Computed values

a (21-31)-oriented Bi3O3S surface (No. 162) was studied in r2SCAN meta-GGA (remark: perhaps lowered by a distortion), where its E_surf equals 0.25 J m⁻².
The (331) surface plane of niobium technetium germanide (NbTc2Ge) (No. 225) was studied in r2SCAN meta-GGA, where its E_surf equals 2.50 J m⁻².